Calculations on C2 on O-precovered Ru(0001) (3.9 O/nm²) (lateral cell area: 1.02 nm²) with rev-vdW-DF2 yield a shortest C-Ru distance (adsorbate C, surface Ru) of 2.03 Å and an adsorbate C–C bond length of 1.37 Å.